Computed values

compound & space group & functional & remark & mixing energy relative to WO$_3$ and WS$_3$ in the Pm$\bar{3}$m structure [meV per atom] \\
\hline
WS$_2$O & P4/mmm & DFT (LDA) & doubtful: it includes the strain energy of another functional's geometry & -7.848 \\